When an O atom (in C6H15O3Ti; bonded to C and Ti, and to Ti of the surface) of the adsorbed product of the step O-H* + Ti(OEt)4 → O-Ti(OEt)3* + EtOH on surface-hydroxylated anatase TiO₂(001) (4.7 OH_t/nm²) (coverage 0.78 × 10¹⁴ cm⁻²) is calculated with PBEsol ΔSCF on r²SCAN+rVV10 geometries (remark: not checked against measurements; the real surface's full reconstruction is left out; the product may have lower forms), the core-level O 1s binding-energy shift (relative to O bonded to C and Ti in gaseous Ti(OEt)4) is 0.39 eV. When an O atom (neighbours Ga at 1.85 Å (which has 5 O), Ga at 1.96 Å (5 O), In at 2.08 Å (5 O)) in amorphous In-Ga-O with In:Ga = 2:1 (quenched, defect-free, sample ID 5) is calculated with r²SCAN ΔSCF (remark: not checked against measurements; a learned potential made the glass), the E_B(O 1s) − ⟨E_B(O 1s, defect-free film)⟩ is 0.14 eV. We ran HSE06 ΔSCF on an O atom (bonded to 1 H at 0.96 Å and 2 In at 2.17 to 2.27 Å; bonded to the added H; 2.7 Å into the amorphous In2O3 from the interface) at an In vacancy with added 3 H (charge +6; 3.0 Å into the amorphous In2O3 from the interface) in a stack of all-amorphous HfO₂-on-In₂O₃ stack (remark: atoms' shifts narrowly missed their lab check; one small model of the interface; includes a wider rearrangement of the stack; an unsure alignment) and found that its O 1s binding energy shift relative to the average inside the defect-free amorphous In₂O₃ is 1.87 eV. We ran r²SCAN ΔSCF on HSE06 geometries on an O atom (bonded to 2 Al at 1.80 to 2.07 Å and 1 Zr at 2.07 Å; 3.0 Å from the defect's centre; 0.9 Å into the amorphous Al2O3 from the interface) at interstitial H (charge -1; 3.1 Å into the amorphous Al2O3 from the interface) in a stack of all-amorphous ZrO₂-on-Al₂O₃ stack (remark: atoms' shifts narrowly missed their lab check; one small model of the interface; includes a wider rearrangement of the stack) and found that its O 1s core-level shift relative to the same atom in the defect-free structure is -0.16 eV.